Simulation summary

MgRh2Al2 [P4/mbm]; r²SCAN; V$_{zz}$ at the Mg nucleus: 3.00 ×10²¹ V/m²; Mg quadrupolar asymmetry parameter η$_Q$: 0.00; Mg quadrupolar coupling magnitude: 14.5 MHz; highest ν$_{NQR}$(Mg): 4.34 MHz; V$_{zz}$ at the Rh nucleus: -8.05 ×10²¹ V/m²; Rh quadrupolar asymmetry parameter η$_Q$: 0.41
VCuTl$_2$S$_4$ [Fddd, orthorhombic]; r2SCAN+rVV10; average QTAIM atomic volume of Tl: 29.4 Å^3; average QTAIM atomic volume of Cu: 13.1 Å^3; average QTAIM atomic volume of V: 9.3 Å^3; average QTAIM atomic volume of S: 27.5 Å^3
PtSi$_3$P$_2$ [P1, triclinic]; r²SCAN; linear pressure coefficient of E$_g$: 3.8 meV/GPa; theoretical ∂E$_g$/∂(ln V): -0.51 eV; theoretical direct-gap volume deformation potential a$_V$: -1.39 eV; bulk modulus B: 134 GPa
Mn(SO$_4$)$_2$ (manganese(IV) sulfate) [R3, rhombohedral]; r2SCAN+U; ΔH$_f$: -1.5 eV per atom
DyIrIn [P-62m]; r²SCAN; DOS at E$_F$ with SOC: 0.61 per eV per atom
SrBOF$_3$ [P2$_1$/c, monoclinic]; r²SCAN; ΔH$_f$: -3.5 eV per atom
PuLi$_2$N$_2$ [P$\bar{3}$m1, trigonal]; HSE; theoretical minimum direct band gap: 0.83 eV
Al$_3$Ga$_6$Ag [Cmc2$_1$, orthorhombic]; r²SCAN; Ag 4d partial density of states at the Fermi level per eV per Ag atom: 0.048; Ga 4s partial density of states at the Fermi level per eV per Ga atom: 0.075; Ga 4p partial density of states at the Fermi level per eV per Ga atom: 0.24; Al 3p partial density of states at the Fermi level per eV per Al atom: 0.19
PdY$_6$Se$_5$ [C2/m, monoclinic]; r²SCAN; colour parameter L*: 68; CIE a*: 11; CIELAB b*: 25; chroma in the CIE L*a*b* colour space: 27
Pd6BeSb2 [P-62m]; r²SCAN; resistivity × MFP, worst axis: 19.7 ×10⁻¹⁶ Ω m²
Au$_2$ScCa$_2$ [P4/mbm, tetragonal]; r²SCAN; N(E$_F$): 0.69 per eV per atom
LaY5Sc2 [Pbam]; r²SCAN; N(E$_F$): 1.02 per eV per atom
Ge3Te2Se [P3m1]; r2SCAN+rVV10 shifted to the HSE06 gap; theoretical onset energy in excess of the band gap E$_g$: 0.20 eV; absorption threshold for vertical transitions at α = 10 μm⁻¹: 1.14 eV; α$_{direct}$ at λ = 589 nm: 94 per μm; maximum theoretical PV efficiency for a 0.5-micrometer-thick absorber (direct absorption only): 21.4 %
Sn$_5$Ru$_2$Sc$_4$ [P2/m, monoclinic]; r²SCAN; resistivity × MFP, worst axis: 32.8 ×10⁻¹⁶ Ω m²
Pd$_2$Fe$_2$Zr$_2$HfAs$_4$ [Pm, monoclinic]; r²SCAN; resistivity × MFP, worst axis: 171 ×10⁻¹⁶ Ω m²; transport spin polarization: -26 %
Ti5MnAl2 [I4/mmm]; r²SCAN; μ_0M_s: 0.19 T; electron spin polarisation at ε$_F$: 23 %